First-principles data

DD-RSH-CAM gives Br at the As position in ZB InAs a (2+/1+) defect level above the top of the valence band of 0.46 eV, a (2+/1+) defect level below the bottom of the conduction band of 0.01 eV, a (1+/0) defect level above the top of the valence band of 0.47 eV and a (1+/0) defect level below the bottom of the conduction band of 0.00 eV.